Calculated properties

Formula & Symmetry & Case & Theory & Remark & Result \\
\hline
ordered Sr0.5Ca0.5Se & P4/nmm & N-on-Se substitution, Wyckoff 2c, x = 0.25, y = 0.25, z = 0.87 & r2SCAN+rVV10 with HSE06 band edges & further charges may be stable & number of singly occupied orbitals in the +2 charge state 1; number of singly occupied orbitals in the 0 charge state 1; number of singly occupied orbitals in the -1 charge state 0.00 \\
half-Heusler HoPdBi & - & (100) surface, top layer a half layer of Pd, then HoBi & r2SCAN meta-GGA & - & mean tensile surface stress (τ_11 + τ_22)/2 0.7 N/m \\
Pd(NO3)2 & P2_1/c & (10-1) surface, top layer a half layer of O, then N, O, a half layer of O, a half layer of O, Pd, N, O, a half layer of O and 2 O, from the bulk band edges & HSE06 hybrid DFT & - & CBM depth below vacuum 4.67 eV \\
Zr3C2O & C2/m & (10-1) surface, top layer Zr3C2O, then Zr3C2O & r2SCAN meta-GGA & - & mean tensile surface stress (τ_11 + τ_22)/2 2.7 N/m \\
PrSn2 intermetallic & Cmmm & (001) surface, top layer a half layer of Pr2Sn, then 3 Sn & r2SCAN meta-GGA & - & outward displacement of the outermost Pr atoms relative to the slab centre -0.23 angstrom; outward displacement of the outermost Sn atoms relative to the slab centre -0.01 angstrom \\
ordered Cd0.5Zn0.5Se & P-4m2 & antisite Se on the Cd sublattice & r2SCAN+rVV10 with HSE06 band edges & further charges may be stable & trap level E_t − E_v (2+/+) 0.09 eV; trap depth E_c − E_t (2+/+) 1.75 eV; trap level E_t − E_v (+/0) 0.46 eV; trap depth E_c − E_t (+/0) 1.38 eV; trap level E_t − E_v (0/2-) 1.65 eV; trap depth E_c − E_t (0/2-) 0.19 eV \\
SrAu2O4 (strontium gold oxide) & I4_1/a & (121) surface, top layer a half layer of Au, then O & r2SCAN meta-GGA & - & mean tensile surface stress (τ_11 + τ_22)/2 0.8 N/m \\
Sr2Ir3CuGa4 & P-4m2 & (001) surface, ending in Sr over Ir & r2SCAN meta-GGA & - & vacuum work function 2.29 eV \\
CsLiSO4 & Pnma & native Li interstitial & r2SCAN with HSE06 band edges & further charges may be stable; The perfect crystal gains by a distortion that a defect or a carrier set off in another calculation, so it is probably unstable at 0 K, and these numbers are for the undistorted form & no-phonon line energy for hole trapping by the defect in charge state 0 5.65 eV; Franck–Condon shift for hole capture at charge 0 3.64 eV; mean phonon energy ħω for hole capture at q = 0 59 meV; lower limit of the Huang-Rhys parameter for hole capture at q = 0 61.3; classical barrier height E_b for nonradiative h⁺ capture at q = 0 0.28 eV; E_em (radiative h⁺ capture, initial charge 0) 2.01 eV \\
Ag3VSe3S & R3m & native S interstitial & r2SCAN+rVV10 with HSE06 band edges & - & trap level E_t − E_v (0/-) 0.83 eV; trap depth E_c − E_t (0/-) 0.72 eV \\
Ge0.733In0.267Te & Fm-3m & random alloy & r2SCAN+rVV10 & The cell didn't keep the structure that is given, since the atoms of one kind of site moved 0.13 Å together, so its values are those of a distorted form & volume 27.8 Å³/atom \\
Sr3Ir intermetallic & Cmcm & - & r2SCAN+rVV10 & - & E_exf 46.0 meV/Å^2; exfoliation energy per atom 240 meV/atom; single-layer electronic density of states at the Fermi energy 0.50 per eV per atom; work function W of the 2D sheet 2.97 eV; vertical distance between the top and bottom atoms of a layer 4.43 angstrom \\
NiSb2F8 & C2/c & (11-1) surface, ending in half a plane of F over Sb, from the bulk band edges & r2SCAN+U & - & CBM depth below vacuum 3.93 eV \\
ReI3 (rhenium iodide) & P2_1/m & F-on-I substitution, defect on 2e at 0.46, 0.25, 0.56, at the chemical potentials of the phases the host would decompose to & r2SCAN+rVV10 with HSE06 band edges & - & defect formation energy of the 0 charge state for E_F at the valence band edge 0.32 eV \\
Li5ReO6 (lithium rhenium oxide) & C2/m & native Li interstitial & r2SCAN with HSE06 band edges & further charges may be stable & no-phonon line energy for hole trapping by the defect in charge state 0 2.75 eV; Franck–Condon shift for hole capture at charge 0 0.85 eV; mean phonon energy ħω for hole capture at q = 0 86 meV; lower limit of the Huang-Rhys parameter for hole capture at q = 0 10.0; classical barrier height E_b for nonradiative h⁺ capture at q = 0 1.06 eV; E_em (radiative h⁺ capture, initial charge 0) 1.90 eV \\
L12 TiPt3 & Pm-3m & neutral Pt-site vacancy, Pt-rich growth conditions & r2SCAN meta-GGA & - & formation energy E_f 1.92 eV \\
La2Ti2O7 & P21 & Cl on O's site, site 2a at 0.4 0.76 0.06, in the growth that favours it most & r2SCAN with HSE06 band edges & further charges may be stable & defect formation energy of the +1 charge state for E_F at the valence band edge -2.30 eV \\
scheelite-type ScVO4 & - & neutral O-site vacancy, O-rich growth conditions & r2SCAN meta-GGA & - & formation energy before relaxation 5.38 eV; change in net magnetisation 2 μ_B \\
GaSb (gallium antimonide) & - & Al_i diffusion, q = +1 & HSE06 hybrid DFT & - & activation energy for 3D migration 1.79 eV \\
AgCu3In4Te8 & P1 & - & r2SCAN+rVV10 & - & distance to the convex hull 2 meV/atom; cohesive energy (E_coh) 3.21 eV atom⁻¹; density 6.02 g/cm³; ΔE_f with SOC -0.322 eV atom⁻¹ \\
La4Si2O7Se3 & I41/amd & La vacancy, site 16h at 0 0.01 0.33 & HSE06 hybrid DFT & - & trap level E_t − E_v (-/3-) 0.80 eV; trap depth E_c − E_t (-/3-) 2.53 eV \\
LaSiP3 & P21/c & (102) surface, ending in La over P, from the bulk band edges & HSE06 hybrid DFT & - & E_vac − E_VBM 4.76 eV \\
MgZr3PdPt2Al2 & Amm2 & (011) surface, ending in ZrAl over Pd & r2SCAN meta-GGA & - & vacuum work function 4.30 eV \\
CuGa2AsSe2 & I-4m2 & Mg-on-Cu substitution, growth conditions giving the lowest defect formation energy & r2SCAN with HSE06 band edges & - & formation energy with the Fermi level at midgap 0.28 eV \\
TlCuHfS3 & Cmcm & (010) surface, ending in Tl over 2 S & r2SCAN meta-GGA & - & surface energy γ 0.23 J m-2 \\
4H-SiC & P63mc & interstitial Mn & r2SCAN with HSE06 band edges & further charges may be stable & number of singly occupied orbitals in the +2 charge state 1; number of singly occupied orbitals in the +1 charge state 0.00; number of singly occupied orbitals in the 0 charge state 3; number of singly occupied orbitals in the -1 charge state 2 \\
Cs3Au2Br11 (cesium gold bromide) & P2_1/c & (001) surface, top layer Br, then Br and AuBr, from the bulk band edges & HSE06 hybrid DFT & - & E_vac − E_VBM 7.14 eV \\
Y3Ga0.25Al0.75C & Pm-3m & random solid solution & r2SCAN meta-GGA & - & ΔH_mix 0.2 meV/atom; alloy interaction parameter 0.005 eV per shared site; density 4.52 g/cm³; (V − V_Vegard)/V_Vegard 0.0 % \\
AgBi3O6 (silver bismuth oxide) & P2/m & (100) surface, top layer a half layer of O, then Bi & r2SCAN meta-GGA & - & mean tensile surface stress (τ_11 + τ_22)/2 -0.5 N/m \\
orthorhombic perovskite BaPuO3 & - & (100) surface, top layer 2 O, then BaO & r2SCAN meta-GGA & - & mean tensile surface stress (τ_11 + τ_22)/2 0.6 N/m \\
Mg2Ta2O7 (magnesium tantalum oxide) & P-1 & (001) surface, top layer O, then O and Ta & r2SCAN meta-GGA & - & outward displacement of the outermost O atoms relative to the slab centre 0.04 angstrom \\
NaSn2(PO4)3 & R-3c & self-trapped hole & r2SCAN meta-GGA & - & trapping energy E_trap 0.67 eV; trap level above the valence band edge 1.98 eV; distortion energy E_dist 1.31 eV \\